crystal; case; functional; remark; NQCC C_Q for ¹⁷O [MHz]
amorphous InGaZnO4 (cooled at 270 K/ps); O atom (bonded to 1 Ga and 2 Zn at 1.78 to 1.93 Å), defect-free, quenched sample 1; LAK on r2SCAN geometries; "such values missed their lab check; a learned potential made the glass"; 4.94